Computed values

- clean (111) facet of bixbyite-structured In₂O₃, surface In atom (bonded to 5 O, and to F of the adsorbate; 1.2 Å below the adsorbate-free surface's top heavy atom; one of 4 alike) beside reacted ClF3 (split into ClF2 (on In and O) and F (on In)), coverage 0.56 per nm²: PBEsol ΔSCF on r2SCAN+rVV10 geometries (remark: its lab check passed, but had no case like this; other products may be lower) In 3d5/2 binding energy shift relative to the substrate peak 0.12 eV
- pristine InP(110), surface In atom (bonded to 2 P, and to O of the adsorbate; 0.6 Å below the adsorbate-free surface's top heavy atom) beside reacted RuO4 (split into O3Ru (on In and P) and O (on In and P)), coverage 0.68 per nm²: PBEsol ΔSCF on r2SCAN+rVV10 geometries (remark: its lab check passed, but had no case like this; other products may be lower) In 3d5/2 binding energy shift relative to the substrate peak 0.76 eV